Ni2GeSi (P21); DFT-LDA (remark: doubtful: it includes the strain energy of another functional's geometry); formation energy: -0.32 eV/atom
CoFePt2 (P4/mmm, tetragonal); GGA-PBEsol (remark: not the ground state); formation energy: -0.11 eV/atom
Co3Pt2Ni3 (P4mm, tetragonal); GGA-PBEsol; formation energy: -0.07 eV/atom
Hg5S2Se3 (I-4m2, tetragonal); PET-OMat-S (machine-learned potential); formation energy: -0.16 eV/atom
TaPtSe2Te2 (Pm, monoclinic); r2SCAN+D3(BJ) (remark: doubtful: it includes the strain energy of another functional's geometry); formation energy: -0.43 eV/atom
AuAg (Imma, orthorhombic); GGA-PBE; formation energy: -0.05 eV/atom; vs experimental value: Ag0.5Au0.5 (alloy, Fm-3m): formation enthalpy = -0.95 kcal/mol (solid solution)
Zr2NbRu3Si3 (Amm2, orthorhombic); revTPSS (remark: doubtful: it includes the strain energy of another functional's geometry); formation energy: -0.92 eV/atom
Pb2CrMoO8 (I-4m2, tetragonal); GGA-PBE (remark: doubtful); formation energy: -1.78 eV/atom